Hf2ZrMoO8 (space group Amm2, #38); PBE0@PBE; calculated gap between filled and empty levels: 3.616 eV; largest spin moment on one atom: 1.659 μB
AlB2N3 (space group Cm, #8), neutral nitrogen vacancy (next to 1 B), 30 atoms/cell; PBE0@PBE; calculated gap between filled and empty levels: 1.973 eV; net spin moment of the cell: 1 μB; largest spin moment on one atom: 0.093 μB
cubic InN, germanium at the indium position, substituted fraction x = 1/16; PBEsol+D3(BJ); calculated gap between filled and empty levels: 0.000 eV
Na4SnO4 (space group P-1, #2), neutral tin vacancy, 36 atoms/cell; DFT (r2SCAN); calculated gap between filled and empty levels: 1.024 eV
chalcopyrite CdSnAs2; hybrid DFT (HSE06); calculated gap between filled and empty levels: 0.196 eV
C, ultrathin sheet; SCC-DFTB+LJ (tight binding); calculated gap between filled and empty levels: 0.000 eV
In4Te2SeS (space group P3m1, #156); PBE+D3(BJ); calculated gap between filled and empty levels: 0.138 eV
MgSiO3 (space group R3c, #161), neutral silicon vacancy, 40 atoms/cell; PBE0 (remark: doubtful: the step to a band edge, which was taken from another method's bands, may not hold here); calculated gap between filled and empty levels: 0.000 eV